Calculated properties

1. rhombohedral Al1 Co1 (R-3m): DFT-PBE directionally averaged bare plasma frequency 3.968 eV, bare in-plane plasma frequency ω_p,ab 3.998 eV, ħω_p,c 3.906 eV, directionally averaged resistivity–mean free path product 17.19 10⁻¹⁶ Ω m², ρλ perpendicular to the c-axis 16.99 10⁻¹⁶ Ω m², ρλ along the c-axis 17.59 10⁻¹⁶ Ω m²
2. tetragonal ordered AlAs₀.₈Sb₀.₂ (I-4m2): MACE-MPA-0 (machine-learned potential) VRH shear modulus G 31.59 GPa, Hill Young's modulus E_H 82.99 GPa, c11 122.8 GPa, c12 35.90 GPa, c13 61.93 GPa, c33 103.3 GPa